Calculated properties

- HfB2 in P6/mmm, Ti migration by the interstitial mechanism: HSE06 on r²SCAN geometries (remark: not checked against measurements; a hybrid on so coarse a k-mesh is unreliable in a metal) in-plane migration barrier, (001) plane 0.96 eV
- wurtzite GaN in P63mc, #186, pair made of an iron substitutional on gallium and a fluorine interstitial defect (Fe_Ga–F_i), total magnetic moment 3 μB for q = +1 and 4 μB for q = 0, metastable configuration at q = +1: DD-r²SCAN (remark: the same atoms are lower as another defect; the pair isn't bound at some charges; from an extrapolated curve; such values missed their lab check) reorganization energy in charge state +1, from the optimized geometry of charge state 0 0.34 eV, Huang–Rhys S of the final charge state +1 after a vertical transition at the geometry of charge state 0 8.7
- 4H-SiC, pair made of a sulfur substitutional on carbon and a nitrogen interstitial defect (S_C–N_i), 4H polytype, charge 0, spin 1/2, on the hexagonal site of C, about C1 symmetry, nucleus: Si with 3 C at 1.84 to 1.88 Å, 1 S at 2.14 Å and 1 Si at 2.63 Å, with the most spin: HSE (remark: this charge is never the stable one; the isotropic part lacks core polarization) weakest principal silicon-29 hyperfine coupling -79.7 MHz, intermediate-magnitude principal value of the ²⁹Si hyperfine tensor -79.9 MHz, largest-magnitude principal component of A(²⁹Si) -168 MHz
- S on As's site with added H near the interface of Al2O3 on As-terminated In0.5Ga0.5As(001), 4.0 Å below the upper Al2O3/As-terminated In0.5Ga0.5As(001) interface (interface 1), in the In0.5Ga0.5As: TASK (remark: one site in one model; one charge is only metastable; the same calculation in HSE06 missed its lab check) trap energy E_T − E_V for the +1/0 transition, with respect to the In0.5Ga0.5As valence band -0.71 eV